Y4GaPS2 (space group P2/m)
functional: DFT (PBEsol)
D(E) averaged from about 0.2 eV below to about 0.2 eV above E<sub>F</sub>: 0.297 states/eV per atom
shear modulus (VRH average): 49.81 GPa
modulus of elasticity (Hill average): 124.9 GPa
Poisson's ratio ν<sub>H</sub> in the Hill approximation: 0.254
longitudinal wave speed c<sub>L</sub> in a polycrystal: 5.526 km s⁻¹
transverse wave speed c<sub>T</sub> in a polycrystalline solid: 3.174 km s⁻¹

Fe2CoGe (space group P4/mmm), +0.5% biaxial strain in the (100) plane
functional: optB88-vdW
D(E) averaged from about 0.2 eV below to about 0.2 eV above E<sub>F</sub>: 0.955 states/eV per atom
average band velocity magnitude at E<sub>F</sub>: 1.848 10⁵ m/s
spin polarization around the Fermi energy: -70.70 %
largest local magnetic moment (spin contribution): 2.324 μ_B

BaMgAlSn<sub>2</sub> (space group I-4m2, #119), +1.5% shear strain between [001] and [100]
functional: DFT (PBEsol)
D(E) averaged from about 0.2 eV below to about 0.2 eV above E<sub>F</sub>: 0.398 states/eV per atom
strain energy E<sub>s</sub>: 0.339 meV/atom
shear component of the stress tensor: 0.245 GPa

Cu<sub>4</sub>Sn (space group I4/m, #87), -1.6% biaxial strain in the (001) plane
functional: optB88-vdW
D(E) averaged from about 0.2 eV below to about 0.2 eV above E<sub>F</sub>: 0.268 states/eV per atom
strain energy E<sub>s</sub>: 2.024 meV/atom
mean in-plane normal stress in the tension-positive convention: -1.735 GPa